TiNF (space group Pbcm) by r²SCAN+rVV10 => frequency of the lowest-lying optic mode at the zone centre 115 1/cm, highest Γ-point phonon frequency including LO–TO splitting 883 1/cm, average frequency ω_avg of the polar lattice vibrations 221 1/cm
SnICl (space group Pnma) by rev-vdW-DF2 => ΔE_f -0.87 eV atom⁻¹